Simulation summary

r2SCAN run on interstitial H at the Σ9 (221)[1-10] symmetric tilt grain boundary in fluorite CoSi2, areal solute density 0.79 atoms/nm² finished: minimum H-Co internuclear distance = 1.58 angstrom, net atomic charge of the H solute from Bader analysis = -0.21 e, segregation-induced normal expansion of the grain boundary, relative to the undecorated boundary = 0.00 angstrom
RPBE run on Co (Fm-3m), interstitial H, ferromagnetic, most stable site, H next to 6 Co finished: shortest hydrogen-cobalt distance = 1.82 angstrom, shortest distance from H to any Co site of the undistorted host lattice = 1.78 angstrom